First-principles data

crystal, space group, system, functional, result
cubic BiSnCu₄, No. 216, -, r2SCAN, density of states within about 0.2 eV of the Fermi level 0.309 states/eV per atom
Ir3ZnGa2, P4/mmm, -, PBEsol, density of states within about 0.2 eV of the Fermi level 0.177 states/eV per atom; shear modulus (Hill average) 100.5 GPa; Young's modulus (Hill average) 265.2 GPa; elastic constant C11 368.3 GPa; elastic constant C12 187.9 GPa; elastic constant C13 183.3 GPa
TiIr2Ga, I4/mmm, -, HSE06, density of states within about 0.2 eV of the Fermi level 0.194 states/eV per atom; mean Fermi velocity 9.152 10⁵ m/s
W4VC5, P-6m2, -, r2SCAN+SOC, density of states within about 0.2 eV of the Fermi level 0.296 states/eV per atom
PdNiSn, P4/nmm, -, PBEsol, density of states within about 0.2 eV of the Fermi level 0.265 states/eV per atom
tetragonal AgCa₂, No. 139, -, BLYP, density of states within about 0.2 eV of the Fermi level 0.883 states/eV per atom; mean Fermi velocity 4.179 10⁵ m/s; shear modulus (Hill average) 14.29 GPa; Young's modulus (Hill average) 37.00 GPa; elastic constant C11 49.70 GPa; elastic constant C12 18.64 GPa
Nb2Ni3Co, R-3m, at 5 GPa, PBEsol, density of states within about 0.2 eV of the Fermi level 1.519 states/eV per atom
trigonal Mo₅WN₃, No. 156, -, optB88-vdW, density of states within about 0.2 eV of the Fermi level 0.564 states/eV per atom
tetragonal AuNiHfTi, No. 99, at the lattice parameters of TiTaNiAu, LAK, density of states within about 0.2 eV of the Fermi level 0.597 states/eV per atom; mean Fermi velocity 3.559 10⁵ m/s
orthorhombic Ni₂Al₃, No. 71, +1% isotropic strain within the (100) plane, BEEF-vdW, "density of states within about 0.2 eV of the Fermi level 0.446 states/eV per atom; energy relative to the unstrained cell 1.967 meV/atom; mean in-plane stress, positive in tension 2.273 GPa"
Sc2AlHg, Fm-3m, -, WC, density of states within about 0.2 eV of the Fermi level 0.872 states/eV per atom; mean Fermi velocity 2.693 10⁵ m/s
ZrTiZn4, F-43m, -, BLYP, density of states within about 0.2 eV of the Fermi level 0.726 states/eV per atom; spin polarisation near the Fermi level -28.59 %; largest spin moment on one atom 1.197 μB
tetragonal Zn₂Ru₂YC, No. 123, -, PBEsol, density of states within about 0.2 eV of the Fermi level 0.471 states/eV per atom; shear modulus (Hill average) 90.40 GPa; Young's modulus (Hill average) 231.7 GPa; elastic constant C11 391.4 GPa; elastic constant C12 95.83 GPa; elastic constant C13 102.4 GPa
orthorhombic PtRu, No. 59, -, HSE06, density of states within about 0.2 eV of the Fermi level 0.679 states/eV per atom; mean Fermi velocity 6.124 10⁵ m/s
trigonal V₂TaSiC₄, No. 156, "under biaxial strain of +2% in the (101̄0) plane, other dimensions fixed", r2SCAN+SOC, "density of states within about 0.2 eV of the Fermi level 0.598 states/eV per atom; energy relative to the unstrained cell 14.12 meV/atom; mean in-plane stress, positive in tension 9.160 GPa"
MgHf3N4, Pm-3m, +1.2% shear strain between [001] and [110], LDA, density of states within about 0.2 eV of the Fermi level 0.147 states/eV per atom; energy relative to the unstrained cell 0.853 meV/atom; shear stress 2.105 GPa
cubic AlPd₂V, No. 225, at the lattice parameters of VNi₂Al, r2SCAN+rVV10, density of states within about 0.2 eV of the Fermi level 0.722 states/eV per atom; mean Fermi velocity 3.547 10⁵ m/s; spin polarisation near the Fermi level 40.21 %; largest spin moment on one atom 1.711 μB
tetragonal Zn₂Au₂La, No. 139, -, r2SCAN, density of states within about 0.2 eV of the Fermi level 0.570 states/eV per atom
trigonal Ga₂AlPd₂Y, No. 164, at the lattice parameters of YPd₂ZnGa₂, WC, density of states within about 0.2 eV of the Fermi level 0.476 states/eV per atom
ZrCo3B, Pm-3m, on the lattice of ZrRh3B, PBEsol+SOC, density of states within about 0.2 eV of the Fermi level 0.456 states/eV per atom; largest spin moment on one atom 0.001 μB
AgMgSn, I4mm, on the lattice of AgInSn, r2SCAN, "density of states within about 0.2 eV of the Fermi level 0.359 states/eV per atom; Drude plasma energy (mean over directions) 7.845 eV; Drude plasma energy (in the basal plane) 8.223 eV; Drude plasma energy (along c) 7.028 eV; resistivity times mean free path, ρλ (mean over directions) 10.16 10⁻¹⁶ Ω m²; resistivity times mean free path, ρλ (in the basal plane) 9.502 10⁻¹⁶ Ω m²"
tetragonal Zn₂Pd₃Hf, No. 123, -, r2SCAN+D3(BJ), density of states within about 0.2 eV of the Fermi level 0.396 states/eV per atom
rhombohedral SnGaSbTe₄, No. 160, -, r2SCAN+rVV10, density of states within about 0.2 eV of the Fermi level 0.342 states/eV per atom
cubic AlZr₃C, No. 221, -, HSE06, density of states within about 0.2 eV of the Fermi level 0.329 states/eV per atom